| Crystal | Space group | Case | Theory | Remark | Result |
|---|---|---|---|---|---|
| BaCu3O4 | Cmmm | Al dopant on a Cu site (Al_Cu) (site 2 of 2), 1-in-12 replacement | GGA-PBEsol | - | near-Fermi-level density of states (DOS, window half-width ≈ 0.4 eV) 0.306 states/eV per atom; spin polarization near the Fermi level -2.59 %; maximum atom-resolved spin moment 0.291 μB |
| (11-20)-oriented Ga4AlP3As2 surface | R3m | d_slab = 5.9 Å | TM | doubtful: it includes the strain energy of another functional's geometry | γ_surf 0.9 J m-2 |
| (010)-oriented Pd4Au3Sn2 surface | C2/m | d_slab = 8.3 Å | r2SCAN+D3(BJ) | doubtful | near-Fermi-level density of states (DOS, window half-width ≈ 0.2 eV) 0.361 states/eV per atom |
| CaMoO3 | Pnma | Sb substituting for Ca, 12.5% Sb | HSE06 | - | near-Fermi-level density of states (DOS, window half-width ≈ 0.4 eV) 0.217 states/eV per atom |
| TiZr2TaSe8 | C2/m | neutral missing Se atom (v_Se) (site 3 of 4), 24 atoms per supercell, pure elements as reference | r²SCAN | doubtful: it includes the strain energy of another functional's geometry | formation energy E_f 2.7 eV |
| IrSn4 | - | (100)-oriented slab, t ≈ 13 Å, outermost Sn atoms replaced with Pb | optB86b-vdW | - | calculated band gap 0.0 eV |
| Y2O2BrI | P4mm | - | GGA-PBEsol | - | calculated maximum gap around the Fermi energy 3.370 eV; calculated gap between the highest occupied and lowest unoccupied levels 3.370 eV |
| tetragonal BaO2 | I4/mmm | Hf dopant on a Ba site (Hf_Ba), 1-in-16 replacement | WC | doubtful: the cells may differ in a second way, such as a distortion that only some of them made, so their differences needn't come from the stated change | total spin magnetic moment of the cell 2 μB; maximum atom-resolved spin moment 0.600 μB |